1. AlB2P2As [I-4m2], +2% biaxial strain in the (001) plane: GGA-PBEsol energy relative to the unstrained cell 8.543 meV/atom, mean in-plane stress, positive in tension 4.471 GPa
2. ZrP [R3m]: GGA-PBEsol (remark: doubtful) resistivity from phonons at 300 K (in the basal plane) 25.25 μΩ cm, resistivity from phonons at 300 K (along c) 61.08 μΩ cm, electron-phonon coupling constant λ 0.120, electrons' mean free path at 300 K 14.31 nm